Calculated properties

InGaTeS (space group R3m), Cm order with 100% unlike pairs | LDA (remark: doubtful: it includes the strain energy of another functional's geometry) | total energy minus that of the Pm configuration in which 100% of pairs are unlike -17.05 meV/atom